Q: What does binary-encounter-Bethe (BEB) theory on G0W0 levels//ωB97X-D3(BJ) give for gaseous Bi(SH)3 (name: tris(sulfanyl)bismuth) (remark: not checked against measurements)?
A: The total electron-impact ionization cross section at 10 eV is 0.298 Å², the total electron-impact ionization cross section at 12 eV is 1.94 Å², the total electron-impact ionization cross section at 15 eV is 5.07 Å², the total electron-impact ionization cross section at 20 eV is 9.64 Å², the total electron-impact ionization cross section at 30 eV is 15.1 Å² and the total electron-impact ionization cross section at 50 eV is 18.2 Å².

Q: What does binary-encounter-Bethe (BEB) theory on G0W0 levels//ωB97X-D3(BJ) give for gaseous Pt(CO)3(NH3) (name: amminetricarbonylplatinum) (remark: not checked against measurements)?
A: The total electron-impact ionization cross section at 10 eV is 0.664 Å², the total electron-impact ionization cross section at 12 eV is 1.82 Å², the total electron-impact ionization cross section at 15 eV is 3.52 Å², the total electron-impact ionization cross section at 20 eV is 7.22 Å², the total electron-impact ionization cross section at 30 eV is 13.1 Å² and the total electron-impact ionization cross section at 50 eV is 18.3 Å².